Ir₂Rh₃Al₅ (space group P4/mmm, #123) by DFT-PBEsol -> density of electronic states g(E) within roughly 0.2 eV on either side of the Fermi level 0.259 states/eV per atom, G_Hill 113.2 GPa, Hill-averaged Young's modulus 291.1 GPa, second-order elastic constant C11 350.8 GPa, second-order elastic constant C12 166.2 GPa, second-order elastic constant C13 162.1 GPa
Co₄PtNi (space group P6/mmm, #191), under 6 GPa by r2SCAN+rVV10 -> density of electronic states g(E) within roughly 0.2 eV on either side of the Fermi level 0.735 states/eV per atom, spin polarization around the Fermi energy -65.25 %, largest atomic spin magnetic moment 2.070 μB
CaTiPt2Ga (space group I-4m2) by HISS -> density of electronic states g(E) within roughly 0.2 eV on either side of the Fermi level 0.609 states/eV per atom
Mo3Rh2Cu3 (space group P-4m2) by rev-vdW-DF2 -> density of electronic states g(E) within roughly 0.2 eV on either side of the Fermi level 0.766 states/eV per atom
LiAgCu (space group Imm2), on the lattice of AuAgCu by DFT-HSE06 -> density of electronic states g(E) within roughly 0.2 eV on either side of the Fermi level 0.243 states/eV per atom
Sc₃Sb₂ (space group R3̄m, #166) by DFT-r2SCAN -> density of electronic states g(E) within roughly 0.2 eV on either side of the Fermi level 0.935 states/eV per atom
Ti₆O (space group P3̄1m, #162), [0001] axis strained uniaxially by +1.2% by DFT-PBEsol -> density of electronic states g(E) within roughly 0.2 eV on either side of the Fermi level 0.770 states/eV per atom, E(ε) − E(0) 1.635 meV atom⁻¹, stress along the uniaxial loading direction (positive for tension) 2.732 GPa
In2PSb (space group R3m), at 1.5 GPa by DFT-HSE06 -> density of electronic states g(E) within roughly 0.2 eV on either side of the Fermi level 0.016 states/eV per atom
Sn₂Si₇C (space group R3m, #160), +0.75% (0001) biaxial strain by DFT-HSE06 -> density of electronic states g(E) within roughly 0.2 eV on either side of the Fermi level 0.037 states/eV per atom, E(ε) − E(0) 1.455 meV atom⁻¹, average in-plane stress (tensile positive) 1.524 GPa
Hf₂PdAl₃ (space group R3̄m, #166), in the Hf₂NiAl₃ lattice by M06-SX -> density of electronic states g(E) within roughly 0.2 eV on either side of the Fermi level 0.412 states/eV per atom
ScPtZn₂ (space group Fm3̄m, #225) by DFT-r2SCAN -> density of electronic states g(E) within roughly 0.2 eV on either side of the Fermi level 0.329 states/eV per atom, average Fermi velocity 6.952 10⁵ m/s, isotropically averaged Drude plasma energy 5.367 eV, product of resistivity and electron mean free path, averaged over directions 12.50 10⁻¹⁶ Ω m²
SrPtGa (space group P-6m2) by DFT-HSE06 -> density of electronic states g(E) within roughly 0.2 eV on either side of the Fermi level 0.443 states/eV per atom, average Fermi velocity 6.639 10⁵ m/s
TaCoCu₄ (space group F4̄3m, #216) by DFT-HSE06 (remark: doubtful: a missing or small moment may come from starting with too little spin, or none) -> density of electronic states g(E) within roughly 0.2 eV on either side of the Fermi level 0.130 states/eV per atom
WTiC₂ (space group R3̄m, #166) by rev-vdW-DF2 -> density of electronic states g(E) within roughly 0.2 eV on either side of the Fermi level 0.320 states/eV per atom, average Fermi velocity 5.934 10⁵ m/s
AlNi₂ (space group I4/mmm, #139) by HISS -> density of electronic states g(E) within roughly 0.2 eV on either side of the Fermi level 0.354 states/eV per atom, average Fermi velocity 6.769 10⁵ m/s
LaTaAs₂ (space group R3̄m, #166) by rMS-RPBEl -> density of electronic states g(E) within roughly 0.2 eV on either side of the Fermi level 0.382 states/eV per atom, average Fermi velocity 4.242 10⁵ m/s